Calculated properties

Formula; System; Functional; Remark; Activation barrier (from the adsorbed state) [eV]; Transition-state energy (relative to the separated reactants) [eV]; Reverse barrier (from the adsorbed products) [eV]; Overall barrier (largest rise from any state to a later one, desorption included) [eV]
β-Si₃N₄(0001) terminated with 6.0 NH₂ and 6.0 NH groups per nm²; "reaction N-H* + Cu(dmap)2 → N-Cu(dmap)* + Hdmap (first ligand exchange; dmap = 1-dimethylamino-2-propoxo), 1.50 nm² slab cell"; HSE06-D3(BJ)//r2SCAN+rVV10; r2SCAN+rVV10 missed its lab check on barriers; 0.91; -0.06; 0.07; 1.42